| crystal | space group | system | measured | functional | remark | result |
|---|---|---|---|---|---|---|
| YInBi₂(110) surface | P4/mmm | 11.8 Å film | - | PBEsol | - | near-Fermi-level density of states (DOS, window half-width ≈ 0.2 eV) 0.555 states/eV per atom |
| Ca₄Ru₄B₃C | I4mm | - | - | LDA | doubtful: it includes the strain energy of another functional's geometry | CaRuB–CaRuC mixing energy (P4/nmm endmembers as reference) -1.101 meV atom⁻¹ |
| LiC₂HO₂ | P-1 | - | - | HSE06@PBE | - | theoretical band gap Eg 4.62 eV |
| Li₃Al₂GaO₆ | C2/m | - | - | AK13 | - | me* 0.69 m₀ |
| Sc₃Te | Cmcm | - | - | AM05 | - | near-Fermi-level density of states (DOS, window half-width ≈ 0.4 eV) 1.135 states/eV per atom |
| RbO8 | P4/mmm | neutral O vacancy, 36-atom cell, O-rich | - | LDA | doubtful: it includes the strain energy of another functional's geometry | ΔEf 1.93 eV |
| Ge2Si7C3 | Cm | - | - | PBEsol | - | theoretical band gap Eg 0.00 eV |
| CdAl₄SbAs₂PSe | Pm | - | - | PBEsol | - | ΔEf -0.40 eV/atom |
| PtPd3Cu3 | R-3 | - | - | SevenNet-l3i5 (machine-learned potential) | - | elastic modulus C44 49.17 GPa; Poisson's ratio from the Hill-averaged bulk and shear moduli 0.369; vL (polycrystal) 4.604 km s⁻¹; isotropic aggregate VS 2.097 km s⁻¹; elastic-constant Debye temperature TD 292.8 K |
| Ge₃SSe₅ | P31m | - | - | vdW-DF3-opt1 | - | mean atomic volume 21.8 Å3/atom |
| Ga₂Al₂BAs₅ | R3m | - | - | r2SCAN+rVV10 | - | me* 0.10 m₀ |
| Ba₄GeTeI₂ | P2/m | - | - | r2SCAN | - | mean atomic volume 44.9 Å3/atom |
| Rb3K2CuAsP | R3m | - | - | optB88-vdW | - | Rb₃K₂CuP₂–Rb₃K₂CuAs₂ mixing energy (R-3m endmembers as reference) -0.234 meV atom⁻¹ |
| fergusonite YNbO4 | C2/c | - | optical gap = 4.1 eV (absorbance spectrum) | r2SCAN+rVV10 | - | theoretical max. energy gap near EF 4.178 eV; theoretical HOMO-LUMO energy gap ΔEHL 4.178 eV |
| Ba₂Pd₄GaSb₃ | P-4m2 | neutral gallium antisite on the palladium site (site 2 of 3), 30-atom cell, from the pure elements | - | PET-OMat-S (machine-learned potential) | - | ΔEf 0.50 eV |
| Sr₄AuZn₃ | Pmm2 | nickel-for-gold substitution, 1 in 4 | - | HSE06 | - | near-Fermi-level density of states (DOS, window half-width ≈ 0.4 eV) 0.647 states/eV per atom |